DFT results

| Formula | Case | Functional | Remark | Result |
|---|---|---|---|---|
| amorphous Si3N4 with 4.3 F and 4.3 NH per nm² | reaction F* + BuSH → SBu* + HF (BuSH = butanethiol), 1.16 nm² cell | HSE06-D3(BJ)//r²SCAN+rVV10 | r2SCAN+rVV10 missed its lab check on barriers; its edge-sharing tetrahedra may be unusually reactive; one patch of a glass that a learned potential made; the slab has a lower form | reaction barrier from the adsorbed state 1.87 eV; ΔE‡ relative to the separated reactants 1.07 eV |
| otherwise H-covered diamond(001)-2×1 | reaction C2H4(g) → C2H4* (addition to dangling bonds; one C atom bonds to the bare site) at a bare C atom, a neighbouring C bears H, 1.01 nm² cell | ωB97M-V//r²SCAN+rVV10 | r2SCAN+rVV10 missed its lab check on barriers | energy barrier measured from the adsorbed state 0.19 eV; ΔETS with reactants at infinite separation as reference -0.02 eV; energy barrier of the reverse step 1.17 eV; energetic span δE, max(Ej − Ei) with state j after state i 0.19 eV |
| otherwise H-terminated Si(110) | reaction SiHCl3(g) → SiHCl2* + Cl* (dissociative adsorption) at two bonded surface atoms (bare Ge and bare Ge), 1.25 nm² simulation cell | r²SCAN+rVV10 | this method missed its lab check on barriers | energy barrier measured from the adsorbed state 0.42 eV; ΔETS with reactants at infinite separation as reference 0.05 eV; energy barrier of the reverse step 1.67 eV; energetic span δE, max(Ej − Ei) with state j after state i 0.42 eV |
| amorphous HfO2 film surface with an areal OH density of 6.7/nm² | reaction O-H* + hexyne → O-(hexyne·H)* (hexyne = 3-hexyne), 1.19 nm² periodic slab model | HSE06-D3(BJ)//r²SCAN+rVV10 | r2SCAN+rVV10 missed its lab check on barriers; a lower path may exist; one patch of a glass that a learned potential made | reaction barrier from the adsorbed state 1.89 eV; ΔE‡ relative to the separated reactants 0.84 eV |
| bare Cu(111) | reaction MeSO3H → CH3O3S* + H* (by C-H scission; MeSO3H = methanesulfonic acid), 0.88 nm² cell | r²SCAN+rVV10 | this method missed its lab check on barriers | reaction barrier from the adsorbed state 1.42 eV; ΔE‡ relative to the separated reactants 0.71 eV |
| disordered RuO2 adlayer on Ru(0001) with surface OH coverage of 3.8 per nm² (model of native RuOx on Ru) | reaction Ru(tmm)(CO)3 → C7H5O3Ru* + H* (by C-H scission; Ru(tmm)(CO)3 = tricarbonyl(trimethylenemethane)ruthenium), 1.57 nm² periodic slab model | RPBE//r²SCAN+rVV10 | r2SCAN+rVV10 missed its lab check on barriers; includes a change of the surface's moments; its electronic state is in doubt; one patch of a glass that a learned potential made; the adsorbed molecule has a nearly broken bond | reaction barrier from the adsorbed state 0.74 eV |
| otherwise H-covered Si(001) with a (2×1) reconstruction | reaction Si2H5* + H* → SiH2* + SiH4(g) (elimination from an adsorbed fragment; the group's SiH3 leaves with the other site's H) at neighbouring atoms of two dimers in one row (Si-Si2H5 and Si-H), 2.36 nm² simulation cell | HSE06-D3(BJ)//r²SCAN+rVV10 | not checked against measurements | activation energy 2.54 eV; reverse barrier from the adsorbed products 1.53 eV |
| Si44O66 model of amorphous SiOₓ with x = 1.5 | reaction Si-O + HF → Si-F + H-O of one molecule with one Si-O bond, at the bond with the lowest-energy activated complex found | r²SCAN+rVV10 | barely checked against measurements; the glass is a bond-switching model; probably about 0.2 eV too low, to judge by coupled cluster on molecules | activation energy Ea from the lowest-energy pre-reaction state at the bond 0.75 eV |